## gallium zinc oxide (amorphous, 1 Ga per 5 Zn), Zn atom (bonded to 4 O; 3.09 Å from the defect) at an O vacancy (charge +2; the missing O was bonded to 4 Zn; nearest metals Zn at 1.6 Å, Zn at 1.9 Å, Zn at 2.2 Å, Zn at 2.5 Å and Zn at 3.1 Å)
LAK on r²SCAN geometries results
remark: such values missed their lab check; a learned potential made the glass; includes a lasting rearrangement of the glass
⁶⁷Zn C_Q: 39.5 MHz

## cubic Y2O3 in Ia-3, Ni on Y's site, on the Y site with 6 O neighbours at a mean 2.28 Å, net spin 2 μB at charge -1 and 1 μB at charge -2, in a metastable form at charge -1
r²SCAN + one-dimensional multiphonon theory with HSE06 coupling results
remark: one vibration describes it poorly; the host also self-traps holes; from an extrapolated curve; other routes probably dominate; such values missed their lab check badly, and real capture can be far faster
direct nonradiative multiphonon hole capture cross section at T = 300 K, initial charge state -2: 1.5e-22 cm²